cyclo[CH(SiI2)CHCHCHCH] adsorbed on Si/Ti-terminated C54-TiSi2(131) (axes a < b < c); rev-vdW-DF2 (remark: some starts fell apart, so it may be short-lived); minimum bond length from adsorbed-species iodine to surface titanium 2.75 Å; minimum bond length from adsorbed-species silicon to surface titanium 2.51 Å; shortest Si_ads–Si_surf distance 2.81 Å; minimum bond length from adsorbed-species carbon to surface silicon 1.99 Å; minimum bond length from adsorbed-species carbon to surface titanium 2.23 Å; longest intra-adsorbate I-Si bond length 2.79 Å